According to DFT (LDA), polar orthorhombic ZrO2 containing Ce on 12.5% of the cation sites in a planar arrangement, adjacent cation planes normal to the b axis being filled in turn (mechanically free Zr28Ce4O64 cell, single-domain switching, spacer layers turning polar and polar layers nonpolar) (remark: not checked against measurements) has a barrier height for polarization switching of 14.0 meV per formula unit, an energy difference between the reversed and initial states at fixed dopant positions of 0.0 meV per formula unit and a switched charge density along c divided by two (P_s) of 47.1 μC/cm2.
According to DFT (r2SCAN), wurtzite AlN with 4.17% B on the cation sublattice ((0001)-oriented film at -2% epitaxial strain, biaxial, one Al46B2N48 special quasirandom structure, uniform switching through the hexagonal layered (h-BN-type) phase) (remark: not checked against measurements) has a barrier height for polarization switching of 573.7 meV per formula unit and an energy difference between the reversed and initial states at fixed dopant positions of 0.0 meV per formula unit.
At the DFT (LDA) level, polar orthorhombic (space group No. 29) ZrO2 with Ge on 3.12% of cation sites and uncompensated V_O on 1.56% of the O sublattice (unstressed, one Zr31GeO63 SQS, uniform polarization inversion, polar → tetragonal → reversed polar) (remark: not checked against measurements) shows a barrier height for polarization switching of 33.5 meV per formula unit, an energy difference between the reversed and initial states at fixed dopant positions of 25.2 meV per formula unit and a switched charge density along c divided by two (P_s) of 50.6 μC/cm2.
At the HSE06 on r²SCAN+rVV10 geometries level, Gd–Si co-doped polar o-phase ZrO2 (Pca2_1) with Gd on 12.5% and Si on 6.25% of cation sites, compensated by vacancies on 3.12% of O sites (stress-free, one Zr26Gd4Si2O62 SQS, most favourable unconstrained ferroelectric reversal path identified in a cell of 32 f.u.) (remark: not checked against measurements; the polar phase is strongly distorted; may be too low) shows a barrier height for polarization switching of 79.1 meV per formula unit.
According to DFT-PBEsol, Ge-alloyed polar Pca2₁ ZrO2 with Ge on 6.25% of cation sites (-2% biaxially strained (111) film, disorder represented by a single Zr30Ge2O64 SQS, concerted polarization flip, polar and spacer layers exchanging roles) (remark: not checked against measurements; probably an upper bound) has a barrier height for polarization switching of 7.6 meV per formula unit.
At the r²SCAN+rVV10 level, ZrO2:Mg (Pca2₁, 3.12% cation-site substitution, 1.56% of O sites vacant for charge balance) (all stresses relaxed to zero, one SQS model Zr31MgO63, homogeneous (not domain-wall) switching with polar and spacer layers swapped) (remark: not checked against measurements) shows a barrier height for polarization switching of 41.2 meV per formula unit, an energy difference between the reversed and initial states at fixed dopant positions of 19.1 meV per formula unit and a switched charge density along c divided by two (P_s) of 50.1 μC/cm2.
According to DFT (LDA), polar orthorhombic HfO2 containing Zr on 75% of the cation sites in a planar arrangement, adjacent cation planes normal to the b axis being filled in turn (stress: 0, cell: Zr24Hf8O64, polarization reversal path: lowest found without constraints, formula units switched: 32) (remark: not checked against measurements) has a barrier height for polarization switching of 42.3 meV per formula unit.
According to DFT (LDA), polar orthorhombic Hf0.5Zr0.5O2 (S.G. 29, Pca21), 3.12% O site vacancies, uncompensated (unstressed, one Hf16Zr16O62 SQS, uniform polarization inversion, polar → tetragonal → reversed polar) (remark: not checked against measurements) has a barrier height for polarization switching of 60.9 meV per formula unit, an energy difference between the reversed and initial states at fixed dopant positions of 0.7 meV per formula unit and a switched charge density along c divided by two (P_s) of 59.1 μC/cm2.
According to DFT (r2SCAN), Ce-alloyed polar Pca2₁ Hf0.5Zr0.5O2 with Ce on 6.25% of cation sites ((001) epitaxial film, biaxial strain of -2%, alloy modelled by one Hf15Zr15Ce2O64 SQS, spatially uniform switching via a tetragonal structure) (remark: not checked against measurements) has a barrier height for polarization switching of 51.9 meV per formula unit, an energy difference between the reversed and initial states at fixed dopant positions of 2.7 meV per formula unit and a switched charge density along c divided by two (P_s) of 55.8 μC/cm2.
According to DFT-PBEsol, polar orthorhombic (space group No. 29) ZrO2 with Ge on 3.12% of cation sites and uncompensated V_O on 3.12% of the O sublattice (σ = 0, Zr31GeO62 SQS (one configuration), homogeneous P reversal through Pbcm, O anions traversing the metal planes) (remark: not checked against measurements) has a barrier height for polarization switching of 124.4 meV per formula unit, an energy difference between the reversed and initial states at fixed dopant positions of 21.9 meV per formula unit and a switched charge density along c divided by two (P_s) of 67.9 μC/cm2.
At the DFT-PBEsol level, Hf0.5Zr0.5O2:Mg (Pca2₁, 3.12% cation-site substitution, 1.56% of O sites vacant for charge balance) ((111) film, -1% biaxial strain, one Zr16Hf15MgO63 SQS, lowest-barrier unconstrained switching path found, 32 f.u.) (remark: not checked against measurements) shows a barrier height for polarization switching of 26.1 meV per formula unit.
According to DFT (r2SCAN), wurtzite GaN with 16.7% B on the cation sublattice ((0001)-oriented film at -2% epitaxial strain, biaxial, one Ga40B8N48 special quasirandom structure, uniform switching through the hexagonal layered (h-BN-type) phase) (remark: not checked against measurements) has a barrier height for polarization switching of 426.4 meV per formula unit and an energy difference between the reversed and initial states at fixed dopant positions of 5.3 meV per formula unit.
According to DFT (LDA), wurtzite-type Al0.67Sc0.33N doped with beryllium on 4.17% of the cation sites and oxygen on 4.17% of the anion sites (stress-free, one Al30Sc16Be2N46O2 SQS, most favourable unconstrained ferroelectric reversal path identified in a cell of 48 f.u.) (remark: not checked against measurements) has a barrier height for polarization switching of 55.2 meV per formula unit.
According to r²SCAN+rVV10, ZrO2:Mg (Pca2₁, 3.12% cation-site substitution, 1.56% of O sites vacant for charge balance) (-2% biaxially strained (111) film, disorder represented by a single Zr31MgO63 SQS, concerted polarization flip, polar and spacer layers exchanging roles) (remark: not checked against measurements) has a barrier height for polarization switching of 39.3 meV per formula unit, an energy difference between the reversed and initial states at fixed dopant positions of 27.0 meV per formula unit, a switched charge density along c divided by two (P_s) of 53.8 μC/cm2 and an out-of-plane spontaneous polarization of 32.1 μC/cm2.
At the DFT-PBEsol level, wurtzite GaN with 16.7% La on the cation sublattice (zero external stress, single Ga40La8N48 SQS cell, concerted ferroelectric switching via layered hexagonal geometry) (remark: not checked against measurements) shows a barrier height for polarization switching of 373.2 meV per formula unit, an energy difference between the reversed and initial states at fixed dopant positions of 8.8 meV per formula unit and a switched charge density along c divided by two (P_s) of 119.6 μC/cm2.
According to DFT-PBEsol, HfO2:Ca (Pca2₁, 3.12% cation-site substitution, 1.56% of O sites vacant for charge balance) (0% biaxially strained (111) film, disorder represented by a single Hf31CaO63 SQS, concerted polarization flip, polar and spacer layers exchanging roles) (remark: not checked against measurements; another path to the same state is lower) has a barrier height for polarization switching of 84.2 meV per formula unit.
At the DFT (LDA) level, HfO2:In (Pca2₁, 12.5% cation-site substitution, 3.12% of O sites vacant for charge balance) (unstressed, one Hf28In4O62 SQS, uniform polarization inversion, polar → tetragonal → reversed polar) (remark: not checked against measurements; the tetragonal structure is no minimum here, so the path may pass by others) shows a barrier height for polarization switching of 60.0 meV per formula unit, an energy difference between the reversed and initial states at fixed dopant positions of 36.4 meV per formula unit and a switched charge density along c divided by two (P_s) of 45.2 μC/cm2.
According to r²SCAN+rVV10, the polar o-phase of HfO2 (Pca2₁) ((111) film, ε_biax = +3%, homogeneous ferroelectric switching, oxygen-crossing path, Pbcm intermediate structure) (remark: not checked against measurements) has a barrier height for polarization switching of 193.7 meV per formula unit, a switched charge density along c divided by two (P_s) of 74.7 μC/cm2 and an out-of-plane spontaneous polarization of 42.1 μC/cm2.
At the DFT (LDA) level, HfO2 (polar orthorhombic, No. 29) doped with Gd and Ta on 6.25% and 6.25% of the cation sites respectively (all stresses relaxed to zero, one SQS model Hf28Gd2Ta2O64, homogeneous (not domain-wall) switching with polar and spacer layers swapped) (remark: not checked against measurements; another path to the same state is lower) shows a barrier height for polarization switching of 123.9 meV per formula unit.
At the DFT (r2SCAN) level, polar o-HfO2 co-doped with cation-site Ta (6.25%) and anion-site N (3.12%) (all stresses relaxed to zero, one SQS model Hf30Ta2O62N2, homogeneous (not domain-wall) switching with polar and spacer layers swapped) (remark: not checked against measurements) shows a barrier height for polarization switching of 56.1 meV per formula unit, an energy difference between the reversed and initial states at fixed dopant positions of 8.4 meV per formula unit and a switched charge density along c divided by two (P_s) of 52.6 μC/cm2.
At the HSE06 on r²SCAN+rVV10 geometries level, wurtzite AlN with 33.3% In on the cation sublattice ((0001)-oriented film at -2% epitaxial strain, biaxial, one Al32In16N48 special quasirandom structure, uniform switching through the hexagonal layered (h-BN-type) phase) (remark: not checked against measurements) shows a barrier height for polarization switching of 643.4 meV per formula unit.
At the DFT (r2SCAN) level, ZrO2 (polar orthorhombic, No. 29) doped with La and Ta on 6.25% and 6.25% of the cation sites respectively (all stresses relaxed to zero, one SQS model Zr28La2Ta2O64, homogeneous (not domain-wall) switching with polar and spacer layers swapped) (remark: not checked against measurements) shows a barrier height for polarization switching of 26.7 meV per formula unit, an energy difference between the reversed and initial states at fixed dopant positions of -3.5 meV per formula unit and a switched charge density along c divided by two (P_s) of 49.6 μC/cm2.
According to DFT (LDA), Hf0.5Zr0.5O2:Ga (Pca2₁, 6.25% cation-site substitution, 1.56% of O sites vacant for charge balance) ((001) film, -2% biaxial strain, one Hf15Zr15Ga2O63 SQS, lowest-barrier unconstrained switching path found, 32 f.u.) (remark: not checked against measurements; the path passes a structure below both polar states) has a barrier height for polarization switching of 31.8 meV per formula unit.
According to r²SCAN+rVV10, Ti-alloyed polar Pca2₁ HfO2 with Ti on 6.25% of cation sites ((111) film, +2% biaxial strain, Hf30Ti2O64 SQS cell, homogeneous polarization switching via Pbcm with O crossing the cation planes) (remark: not checked against measurements) has a barrier height for polarization switching of 175.2 meV per formula unit, an energy difference between the reversed and initial states at fixed dopant positions of 4.1 meV per formula unit, a switched charge density along c divided by two (P_s) of 73.8 μC/cm2 and an out-of-plane spontaneous polarization of 42.2 μC/cm2.
At the DFT (r2SCAN) level, ZrO2 (polar orthorhombic, No. 29) doped with Y and Ta on 12.5% and 12.5% of the cation sites respectively (all stresses relaxed to zero, one SQS model Zr24Y4Ta4O64, homogeneous (not domain-wall) switching with polar and spacer layers swapped) (remark: not checked against measurements; another path to the same state is lower) shows a barrier height for polarization switching of 49.8 meV per formula unit.
At the DFT (LDA) level, wz-GaN:Mg,Hf with 16.7% Mg and 16.7% Hf as percentages of all cation sites (zero external stress, single Ga32Mg8Hf8N48 SQS cell, concerted ferroelectric switching via layered hexagonal geometry) (remark: not checked against measurements) shows a barrier height for polarization switching of 218.7 meV per formula unit, an energy difference between the reversed and initial states at fixed dopant positions of -1.7 meV per formula unit and a switched charge density along c divided by two (P_s) of 122.7 μC/cm2.
At the r²SCAN+rVV10 level, HfO2:Sr (Pca2₁, 3.12% cation-site substitution, 1.56% of O sites vacant for charge balance) ((111) film, -2% biaxial strain, one Hf31SrO63 SQS, lowest-barrier unconstrained switching path found, 32 f.u.) (remark: not checked against measurements) shows a barrier height for polarization switching of 29.3 meV per formula unit.
According to DFT (LDA), polar orthorhombic (Pca21) ZrO2 with Gd on 6.25% of the cation sites, Ge on 3.12% of the cation sites and compensating vacancies on 1.56% of the O sites (stress-free, one quasi-random Zr29Gd2GeO63 cell, uniform polarization reversal through the tetragonal structure) (remark: not checked against measurements; probably an upper bound) has a barrier height for polarization switching of 26.0 meV per formula unit.
At the DFT-PBEsol level, polar orthorhombic (Pca21) Hf0.5Zr0.5O2 with Y on 3.12% of the cation sites and Ta on 3.12% of the cation sites (stress-free, one quasi-random Hf15Zr15YTaO64 cell, uniform polarization reversal with oxygen crossing the cation planes, through Pbcm) (remark: not checked against measurements) shows a barrier height for polarization switching of 150.2 meV per formula unit, an energy difference between the reversed and initial states at fixed dopant positions of 0.6 meV per formula unit and a switched charge density along c divided by two (P_s) of 67.1 μC/cm2.
According to DFT-PBEsol, wurtzite AlN with Lu on 33.3% of the cation sites ((0001) film at +1% biaxial strain, one quasi-random Al32Lu16N48 cell, lowest unconstrained path found for polarization reversal in 48 formula units) (remark: not checked against measurements) has a barrier height for polarization switching of 47.2 meV per formula unit.
At the r²SCAN+rVV10 level, wurtzite AlN with 25% Er on the cation sublattice (zero external stress, single Al36Er12N48 SQS cell, concerted ferroelectric switching via layered hexagonal geometry) (remark: not checked against measurements) shows a barrier height for polarization switching of 225.9 meV per formula unit, an energy difference between the reversed and initial states at fixed dopant positions of 9.6 meV per formula unit and a switched charge density along c divided by two (P_s) of 113.7 μC/cm2.
At the r²SCAN+rVV10 level, polar orthorhombic (Pca21) ZrO2 with Ba on 3.12% of the cation sites and compensating vacancies on 1.56% of the O sites ((111) film at -1% biaxial strain, one quasi-random Zr31BaO63 cell, lowest unconstrained path found for polarization reversal in 32 formula units) (remark: not checked against measurements) shows a barrier height for polarization switching of 33.7 meV per formula unit.